ordered GaGeSe0.5S0.5 [P3m1] was studied in r2SCAN+D4, where its E_form equals -0.45 eV/atom.